DFT results

transition-state theory with Eckart tunneling on r2SCAN-D4//ωB97X-D3(BJ) run on gas-phase formation of Ti(OOH)I3 and HI from TiI4 and H2O2 by protonolysis (remark: the same calculation in ωB97M-V missed its lab check on rates) finished: log10(k_∞/cm³ molecule⁻¹ s⁻¹) at 100 °C = -12.4, log10(k_∞/cm³ molecule⁻¹ s⁻¹) at 200 °C = -12.8, log10(k_∞/cm³ molecule⁻¹ s⁻¹) at 300 °C = -13.0, log10(k_∞/cm³ molecule⁻¹ s⁻¹) at 400 °C = -13.1
transition-state theory with Eckart tunneling on r2SCAN-D4//ωB97X-D3(BJ) run on gas-phase reaction MoO2Br2 + cyclo[OSiH2OSiH2] → MoO2(OSiH2OSiH2Br)Br, second reactant: a molecular model of a siloxane ring of two Si; surface modeled: silica (remark: not checked against measurements; overstated, as the saddle lies below the reactants) finished: log10(k_∞/cm³ molecule⁻¹ s⁻¹) at 100 °C = -15.4, log10(k_∞/cm³ molecule⁻¹ s⁻¹) at 200 °C = -15.3, log10(k_∞/cm³ molecule⁻¹ s⁻¹) at 300 °C = -15.2, log10(k_∞/cm³ molecule⁻¹ s⁻¹) at 400 °C = -15.1
transition-state theory with Eckart tunneling on ωB97M-V//ωB97X-D3(BJ) run on gas-phase reaction Si(CH3)2(N(CH3)2)2 + SiCl(OSiH3)3 → SiCl(CH3)2(N(CH3)2) + Si(OSiH3)3(N(CH3)2), second reactant: a molecular model of a chloride; surface modeled: silica (remark: not checked against measurements; part of the path wasn't followed, so the barrier may be higher) finished: log10(k_∞/cm³ molecule⁻¹ s⁻¹) at 100 °C = -31.0, log10(k_∞/cm³ molecule⁻¹ s⁻¹) at 200 °C = -28.3, log10(k_∞/cm³ molecule⁻¹ s⁻¹) at 300 °C = -26.5, log10(k_∞/cm³ molecule⁻¹ s⁻¹) at 400 °C = -25.2
transition-state theory with Eckart tunneling on ωB97M-V//ωB97X-D3(BJ) run on gas-phase reaction WF6 + cyclo[NHSiH2NHSiH2] → W(cyclo[NSiH2NHSiH2])F5 + HF, second reactant: a molecular model of a silazane ring of two Si; surface modeled: silicon nitride (remark: not checked against measurements; a structure keeps a stray imaginary mode) finished: log10(k_∞/cm³ molecule⁻¹ s⁻¹) at 100 °C = -26.5, log10(k_∞/cm³ molecule⁻¹ s⁻¹) at 200 °C = -24.0, log10(k_∞/cm³ molecule⁻¹ s⁻¹) at 300 °C = -22.4, log10(k_∞/cm³ molecule⁻¹ s⁻¹) at 400 °C = -21.2
transition-state theory with Eckart tunneling on r2SCAN-D4//ωB97X-D3(BJ) run on oxidative addition reaction IrCl(CO)2 + NH3 → IrH(NH2)Cl(CO)2 in the gas phase (remark: the same calculation in ωB97M-V missed its lab check on rates; may be far slower at low pressure; the pair may be trapped as a complex) finished: log10(k_∞/cm³ molecule⁻¹ s⁻¹) at 100 °C = -14.3, log10(k_∞/cm³ molecule⁻¹ s⁻¹) at 200 °C = -14.2, log10(k_∞/cm³ molecule⁻¹ s⁻¹) at 300 °C = -14.1, log10(k_∞/cm³ molecule⁻¹ s⁻¹) at 400 °C = -13.9
transition-state theory with Eckart tunneling on PW6B95-D3(BJ)//ωB97X-D3(BJ) run on the gas-phase ligand exchange MoF6 + SiH3N(CH3)2 → Mo(N(CH3)2)F5 + SiH3F (remark: not checked against measurements; overstated, as the saddle lies below the reactants) finished: log10(k_∞/cm³ molecule⁻¹ s⁻¹) at 100 °C = -15.4, log10(k_∞/cm³ molecule⁻¹ s⁻¹) at 200 °C = -15.6, log10(k_∞/cm³ molecule⁻¹ s⁻¹) at 300 °C = -15.6, log10(k_∞/cm³ molecule⁻¹ s⁻¹) at 400 °C = -15.6
transition-state theory with Eckart tunneling on r2SCAN-D4//ωB97X-D3(BJ) run on gas-phase protolysis NiCp2 + N2H4 → Ni(NH2NH)Cp + CpH (remark: the same calculation in ωB97M-V missed its lab check on rates; needs a change of spin, so may be far slower) finished: log10 of the high-pressure-limit rate constant (cm³ molecule⁻¹ s⁻¹) for the triplet pathway at 100 °C = -29.6, log10 of the high-pressure-limit rate constant (cm³ molecule⁻¹ s⁻¹) for the triplet pathway at 200 °C = -26.2, log10 of the high-pressure-limit rate constant (cm³ molecule⁻¹ s⁻¹) for the triplet pathway at 300 °C = -23.9, log10 of the high-pressure-limit rate constant (cm³ molecule⁻¹ s⁻¹) for the triplet pathway at 400 °C = -22.3
transition-state theory with Eckart tunneling on PW6B95-D3(BJ)//ωB97X-D3(BJ) run on gas-phase reaction C6H5NH2 + Si(OCH3)(OSiH3)3 → CH3OH + Si(OSiH3)3(NHC6H5), second reactant: a molecular model of a methoxy group; surface modeled: silica (remark: not checked against measurements) finished: log10(k_∞/cm³ molecule⁻¹ s⁻¹) at 100 °C = -36.0, log10(k_∞/cm³ molecule⁻¹ s⁻¹) at 200 °C = -32.2, log10(k_∞/cm³ molecule⁻¹ s⁻¹) at 300 °C = -29.7, log10(k_∞/cm³ molecule⁻¹ s⁻¹) at 400 °C = -27.9
transition-state theory with Eckart tunneling on ωB97M-V//ωB97X-D3(BJ) run on gas-phase reaction MoO2Br2 + HOSiH2OSiH2OH → MoO2(OSiH2OSiH2OH)Br + HBr, second reactant: a molecular model of a pair of neighbouring silanols; surface modeled: silica (remark: not checked against measurements; a proton relay through the neighboring OH wasn't searched, and can be far lower; another of the model's groups binds in the highest saddle, which may lie too low) finished: log10(k_∞/cm³ molecule⁻¹ s⁻¹) at 100 °C = -17.3, log10(k_∞/cm³ molecule⁻¹ s⁻¹) at 200 °C = -17.2, log10(k_∞/cm³ molecule⁻¹ s⁻¹) at 300 °C = -17.1, log10(k_∞/cm³ molecule⁻¹ s⁻¹) at 400 °C = -17.0
transition-state theory with Eckart tunneling on PBE0-D3(BJ)//ωB97X-D3(BJ) run on the gas-phase abstraction TiF4 + CH3 → TiF3 + CH3F (remark: not checked against measurements) finished: log10(k_∞/cm³ molecule⁻¹ s⁻¹) at 100 °C = -26.5, log10(k_∞/cm³ molecule⁻¹ s⁻¹) at 200 °C = -23.5, log10(k_∞/cm³ molecule⁻¹ s⁻¹) at 300 °C = -21.5, log10(k_∞/cm³ molecule⁻¹ s⁻¹) at 400 °C = -20.0
transition-state theory with Eckart tunneling on PW6B95-D3(BJ)//ωB97X-D3(BJ) run on gas-phase oxidative addition Mo(CH2CHCH2)Cp(CO) + CH3OH → MoH(CH2CHCH2)(CH3O)Cp(CO) (remark: the same calculation in ωB97M-V missed its lab check on rates; part of the path wasn't followed, so the barrier may be higher; may be far slower at low pressure) finished: log10(k_∞/cm³ molecule⁻¹ s⁻¹) at 100 °C = -17.1, log10(k_∞/cm³ molecule⁻¹ s⁻¹) at 200 °C = -16.7, log10(k_∞/cm³ molecule⁻¹ s⁻¹) at 300 °C = -16.4, log10(k_∞/cm³ molecule⁻¹ s⁻¹) at 400 °C = -16.2
transition-state theory with Eckart tunneling on r2SCAN-D4//ωB97X-D3(BJ) run on abstraction reaction In(CH3)3 + H → In(CH2)(CH3)2 + H2 in the gas phase finished: log10(k_∞/cm³ molecule⁻¹ s⁻¹) at 100 °C = -11.2, log10(k_∞/cm³ molecule⁻¹ s⁻¹) at 200 °C = -11.0, log10(k_∞/cm³ molecule⁻¹ s⁻¹) at 300 °C = -10.9, log10(k_∞/cm³ molecule⁻¹ s⁻¹) at 400 °C = -10.7
transition-state theory with Eckart tunneling on ωB97M-V//ωB97X-D3(BJ) run on the gas-phase abstraction Rh(C2H4)2(acac) + H → Rh(CH3C(O)CHC(CH2)O)(C2H4)2 + H2, acac: acetylacetonate (remark: not checked against measurements) finished: log10(k_∞/cm³ molecule⁻¹ s⁻¹) at 100 °C = -14.5, log10(k_∞/cm³ molecule⁻¹ s⁻¹) at 200 °C = -13.7, log10(k_∞/cm³ molecule⁻¹ s⁻¹) at 300 °C = -13.1, log10(k_∞/cm³ molecule⁻¹ s⁻¹) at 400 °C = -12.7
transition-state theory with Eckart tunneling on PBE0-D3(BJ)//ωB97X-D3(BJ) run on gas-phase ligand exchange Zn(CH3)2 + Zn(C2H5)2 → Zn(C2H5)(CH3) + Zn(C2H5)(CH3) (remark: not checked against measurements) finished: log10(k_∞/cm³ molecule⁻¹ s⁻¹) at 100 °C = -16.6, log10(k_∞/cm³ molecule⁻¹ s⁻¹) at 200 °C = -16.2, log10(k_∞/cm³ molecule⁻¹ s⁻¹) at 300 °C = -15.9, log10(k_∞/cm³ molecule⁻¹ s⁻¹) at 400 °C = -15.6
transition-state theory with Eckart tunneling on PW6B95-D3(BJ)//ωB97X-D3(BJ) run on Rh(CH2CHCH2)3 + AlH3 → RhH(CH2CHCH2)2 + AlH2(CH2CHCH2) (gas-phase ligand exchange) (remark: not checked against measurements; one step's saddle wasn't found in DFT; overstated, as the saddle lies below the reactants; the pair may be trapped as a complex) finished: log10(k_∞/cm³ molecule⁻¹ s⁻¹) at 100 °C = -11.8, log10(k_∞/cm³ molecule⁻¹ s⁻¹) at 200 °C = -12.2, log10(k_∞/cm³ molecule⁻¹ s⁻¹) at 300 °C = -12.5, log10(k_∞/cm³ molecule⁻¹ s⁻¹) at 400 °C = -12.7
transition-state theory with Eckart tunneling on CCSD(T)//ωB97X-D3(BJ) run on gas-phase formation of WOClF3 and HF from WOF4 and HCl by protonolysis (remark: the same calculation in ωB97M-V missed its lab check on rates; its basis overbinds saddles with such heavy atoms, so the barrier is probably too low) finished: log10(k_∞/cm³ molecule⁻¹ s⁻¹) at 100 °C = -20.2, log10(k_∞/cm³ molecule⁻¹ s⁻¹) at 200 °C = -18.7, log10(k_∞/cm³ molecule⁻¹ s⁻¹) at 300 °C = -17.7, log10(k_∞/cm³ molecule⁻¹ s⁻¹) at 400 °C = -17.0
transition-state theory with Eckart tunneling on ωB97M-V//ωB97X-D3(BJ) run on the gas-phase ligand exchange MoO2Cl2 + Al(CH3)3 → MoO2(CH3)Cl + Al(CH3)2Cl (remark: not checked against measurements; overstated, as the saddle lies below the reactants) finished: log10(k_∞/cm³ molecule⁻¹ s⁻¹) at 100 °C = -11.2, log10(k_∞/cm³ molecule⁻¹ s⁻¹) at 200 °C = -12.0, log10(k_∞/cm³ molecule⁻¹ s⁻¹) at 300 °C = -12.5, log10(k_∞/cm³ molecule⁻¹ s⁻¹) at 400 °C = -12.8
transition-state theory with Eckart tunneling on r2SCAN-D4//ωB97X-D3(BJ) run on gas-phase reaction Al(CH3CH(CH3)O)(CH3)2 + SiH3OSiOSiH3 → Al(Si(CH3)(OSiH3)2)(CH3CH(CH3)O)(CH3), second reactant: a molecular model of a twofold Si, which is a silylene; surface modeled: silica (remark: not checked against measurements; overstated, as the saddle lies below the reactants) finished: log10(k_∞/cm³ molecule⁻¹ s⁻¹) at 100 °C = -10.1, log10(k_∞/cm³ molecule⁻¹ s⁻¹) at 200 °C = -11.4, log10(k_∞/cm³ molecule⁻¹ s⁻¹) at 300 °C = -12.3, log10(k_∞/cm³ molecule⁻¹ s⁻¹) at 400 °C = -12.9
transition-state theory with Eckart tunneling on PW6B95-D3(BJ)//ωB97X-D3(BJ) run on SiBr4 + Al(CH3)2Cl → SiBr3Cl + Al(CH3)2Br (gas-phase ligand exchange) (remark: not checked against measurements) finished: log10(k_∞/cm³ molecule⁻¹ s⁻¹) at 100 °C = -22.9, log10(k_∞/cm³ molecule⁻¹ s⁻¹) at 200 °C = -21.3, log10(k_∞/cm³ molecule⁻¹ s⁻¹) at 300 °C = -20.2, log10(k_∞/cm³ molecule⁻¹ s⁻¹) at 400 °C = -19.3
transition-state theory with Eckart tunneling on PW6B95-D3(BJ)//ωB97X-D3(BJ) run on SnCl4 + SiH2Cl2 → SnHCl3 + SiHCl3 (gas-phase ligand exchange) (remark: not checked against measurements) finished: log10(k_∞/cm³ molecule⁻¹ s⁻¹) at 100 °C = -32.0, log10(k_∞/cm³ molecule⁻¹ s⁻¹) at 200 °C = -28.4, log10(k_∞/cm³ molecule⁻¹ s⁻¹) at 300 °C = -26.0, log10(k_∞/cm³ molecule⁻¹ s⁻¹) at 400 °C = -24.4
transition-state theory with Eckart tunneling on PW6B95-D3(BJ)//ωB97X-D3(BJ) run on the gas-phase silylation MoF5 + SiH4 → Mo(SiH3)F4 + HF (remark: not checked against measurements) finished: log10(k_∞/cm³ molecule⁻¹ s⁻¹) at 100 °C = -32.0, log10(k_∞/cm³ molecule⁻¹ s⁻¹) at 200 °C = -28.0, log10(k_∞/cm³ molecule⁻¹ s⁻¹) at 300 °C = -25.4, log10(k_∞/cm³ molecule⁻¹ s⁻¹) at 400 °C = -23.5
transition-state theory with Eckart tunneling on PBE0-D3(BJ)//ωB97X-D3(BJ) run on gas-phase protolysis Ni(CH2CHCH2)Cp + CH3OH → Ni(CH3O)Cp + CH3CHCH2 (remark: the same calculation in ωB97M-V missed its lab check on rates; needs a change of spin, so may be far slower) finished: log10 of the high-pressure-limit rate constant (cm³ molecule⁻¹ s⁻¹) for the triplet pathway at 100 °C = -19.5, log10 of the high-pressure-limit rate constant (cm³ molecule⁻¹ s⁻¹) for the triplet pathway at 200 °C = -18.2, log10 of the high-pressure-limit rate constant (cm³ molecule⁻¹ s⁻¹) for the triplet pathway at 300 °C = -17.3, log10 of the high-pressure-limit rate constant (cm³ molecule⁻¹ s⁻¹) for the triplet pathway at 400 °C = -16.7
transition-state theory with Eckart tunneling on ωB97M-V//ωB97X-D3(BJ) run on the gas-phase reaction HfI4 + Si(OH)2(OSiH3)2 → Hf(OSi(OH)(OSiH3)2)I3 + HI, second reactant: a molecular model of a geminal silanol; surface modeled: silica (remark: not checked against measurements; another of the model's groups binds in the highest saddle, which may lie too low; overstated, as the saddle lies below the reactants) finished: log10(k_∞/cm³ molecule⁻¹ s⁻¹) at 100 °C = -14.4, log10(k_∞/cm³ molecule⁻¹ s⁻¹) at 200 °C = -15.0, log10(k_∞/cm³ molecule⁻¹ s⁻¹) at 300 °C = -15.3, log10(k_∞/cm³ molecule⁻¹ s⁻¹) at 400 °C = -15.5
transition-state theory with Eckart tunneling on PBE0-D3(BJ)//ωB97X-D3(BJ) run on gas-phase formation of SiH2INHNH2 and HI from SiH2I2 and N2H4 by protonolysis (remark: the same calculation in ωB97M-V missed its lab check on rates) finished: log10(k_∞/cm³ molecule⁻¹ s⁻¹) at 100 °C = -15.0, log10(k_∞/cm³ molecule⁻¹ s⁻¹) at 200 °C = -14.9, log10(k_∞/cm³ molecule⁻¹ s⁻¹) at 300 °C = -14.8, log10(k_∞/cm³ molecule⁻¹ s⁻¹) at 400 °C = -14.7
transition-state theory with Eckart tunneling on r2SCAN-D4//ωB97X-D3(BJ) run on gas-phase reaction HfCpCl3 + Si(OH)(NH2)3 → Hf(OSi(NH2)3)CpCl2 + HCl, second reactant: a molecular model of a silanol on nitride; surface modeled: silicon nitride (remark: not checked against measurements; another of the model's groups binds in the highest saddle, which may lie too low; overstated, as the saddle lies below the reactants) finished: log10(k_∞/cm³ molecule⁻¹ s⁻¹) at 100 °C = -13.5, log10(k_∞/cm³ molecule⁻¹ s⁻¹) at 200 °C = -14.4, log10(k_∞/cm³ molecule⁻¹ s⁻¹) at 300 °C = -15.0, log10(k_∞/cm³ molecule⁻¹ s⁻¹) at 400 °C = -15.4
transition-state theory with Eckart tunneling on r2SCAN-D4//ωB97X-D3(BJ) run on TiI4 + Si2H6 → TiHI3 + SiH3SiH2I (gas-phase ligand exchange) (remark: not checked against measurements) finished: log10(k_∞/cm³ molecule⁻¹ s⁻¹) at 100 °C = -29.9, log10(k_∞/cm³ molecule⁻¹ s⁻¹) at 200 °C = -26.6, log10(k_∞/cm³ molecule⁻¹ s⁻¹) at 300 °C = -24.4, log10(k_∞/cm³ molecule⁻¹ s⁻¹) at 400 °C = -22.9
transition-state theory with Eckart tunneling on r2SCAN-D4//ωB97X-D3(BJ) run on gas-phase reaction HCl + Si(NH2)4 → NH3 + SiCl(NH2)3, second reactant: a molecular model of an amino group; surface modeled: silicon nitride (remark: not checked against measurements; overstated, as the saddle lies below the reactants) finished: log10(k_∞/cm³ molecule⁻¹ s⁻¹) at 100 °C = -10.7, log10(k_∞/cm³ molecule⁻¹ s⁻¹) at 200 °C = -11.2, log10(k_∞/cm³ molecule⁻¹ s⁻¹) at 300 °C = -11.5, log10(k_∞/cm³ molecule⁻¹ s⁻¹) at 400 °C = -11.7
transition-state theory with Eckart tunneling on PW6B95-D3(BJ)//ωB97X-D3(BJ) (ωB97X-V for some structures) run on the gas-phase reaction MoOF4 + cyclo[NHSiH2NHSiH2] → MoO(cyclo[NSiH2NHSiH2])F3 + HF, second reactant: a molecular model of a silazane ring of two Si; surface modeled: silicon nitride (remark: not checked against measurements; a structure keeps a stray imaginary mode) finished: log10(k_∞/cm³ molecule⁻¹ s⁻¹) at 100 °C = -17.8, log10(k_∞/cm³ molecule⁻¹ s⁻¹) at 200 °C = -17.2, log10(k_∞/cm³ molecule⁻¹ s⁻¹) at 300 °C = -16.8, log10(k_∞/cm³ molecule⁻¹ s⁻¹) at 400 °C = -16.5
transition-state theory with Eckart tunneling on PW6B95-D3(BJ)//ωB97X-D3(BJ) run on gas-phase formation of SiCl3I and H2 from SiHCl3 and HI by protonolysis (remark: the same calculation in ωB97M-V missed its lab check on rates) finished: log10(k_∞/cm³ molecule⁻¹ s⁻¹) at 100 °C = -37.7, log10(k_∞/cm³ molecule⁻¹ s⁻¹) at 200 °C = -32.5, log10(k_∞/cm³ molecule⁻¹ s⁻¹) at 300 °C = -29.1, log10(k_∞/cm³ molecule⁻¹ s⁻¹) at 400 °C = -26.7
transition-state theory with Eckart tunneling on PW6B95-D3(BJ)//ωB97X-D3(BJ) run on the gas-phase reaction Zr(N(CH3)2)4 + cyclo[CH2SiH2CH2SiH2] → Zr(CH2SiH2CH2SiH2N(CH3)2)(N(CH3)2)3, second reactant: a molecular model of a carbosilane ring of two Si; surface modeled: a low-k organosilicate (remark: not checked against measurements; another of the model's groups binds in the highest saddle, which may lie too low) finished: log10(k_∞/cm³ molecule⁻¹ s⁻¹) at 100 °C = -20.0, log10(k_∞/cm³ molecule⁻¹ s⁻¹) at 200 °C = -19.3, log10(k_∞/cm³ molecule⁻¹ s⁻¹) at 300 °C = -18.8, log10(k_∞/cm³ molecule⁻¹ s⁻¹) at 400 °C = -18.4
transition-state theory with Eckart tunneling on PBE0-D3(BJ)//ωB97X-D3(BJ) run on oxidative addition reaction RhCl(PF3)2 + SiH2Cl2 → Rh(SiH2Cl)Cl2(PF3)2 in the gas phase (remark: the same calculation in ωB97M-V missed its lab check on rates; overstated, as the saddle lies below the reactants; may be far slower at low pressure) finished: log10(k_∞/cm³ molecule⁻¹ s⁻¹) at 100 °C = -10.5, log10(k_∞/cm³ molecule⁻¹ s⁻¹) at 200 °C = -11.6, log10(k_∞/cm³ molecule⁻¹ s⁻¹) at 300 °C = -12.3, log10(k_∞/cm³ molecule⁻¹ s⁻¹) at 400 °C = -12.8
transition-state theory with Eckart tunneling on PBE0-D3(BJ)//ωB97X-D3(BJ) run on MoF6 + BH3 → MoHF5 + BH2F (gas-phase ligand exchange) (remark: not checked against measurements) finished: log10(k_∞/cm³ molecule⁻¹ s⁻¹) at 100 °C = -15.6, log10(k_∞/cm³ molecule⁻¹ s⁻¹) at 200 °C = -14.9, log10(k_∞/cm³ molecule⁻¹ s⁻¹) at 300 °C = -14.4, log10(k_∞/cm³ molecule⁻¹ s⁻¹) at 400 °C = -14.0